Calculated properties

methylated amorphous SiO2 with 2.8 Si-CH3/nm² and 1.4 OH/nm² (model of SiOCH), MoO2Cl2 adsorbed on a full inhibitor layer of (dimethylamino)trimethylsilane (bound by SiMe3(NMe2) + H* → SiC3H9* + C2H7N; 0.7 per nm²), 1.45 nm² of surface per supercell | optB88-vdW//r²SCAN+rVV10 (remark: not checked against measurements; one patch of a glass that a learned potential made; the slab may have a lower form) | molecular adsorption energy (negative if bound) -0.63 eV
bare tungsten(110), bis(cyclopentadienyl)dihydridomolybdenum adsorbed, 1.13 nm² of surface per supercell | rev-vdW-DF2//r²SCAN+rVV10 (remark: this method missed its lab check on desorption; the adsorbed molecule has a nearly broken bond) | molecular adsorption energy (negative if bound) -4.85 eV
amorphous Al2O3 with 7.2 OH per nm², MoOF4 adsorbed on a full inhibitor layer of aniline (bound by aniline + OH* → C6H6N* + H2O; 4.5 per nm²), 1.11 nm² cell | rev-vdW-DF2//r²SCAN+rVV10 (remark: not checked against measurements; one patch of a glass that a learned potential made; the slab has a lower form) | molecular adsorption energy (negative if bound) -0.39 eV
a-Si3N4 surface bearing 4.3 NH2 groups and 4.3 NH groups per nm², MoO2Cl2 adsorbed on a full inhibitor layer of trichloro(propyl)silane (bound by Si(nPr)Cl3 + H* → SiC3H7Cl2* + HCl; 2.6 per nm²), 1.16 nm² of surface per supercell | rev-vdW-DF2//r²SCAN+rVV10 (remark: not checked against measurements; one patch of a glass that a learned potential made; the slab has a lower form) | molecular adsorption energy (negative if bound) -0.45 eV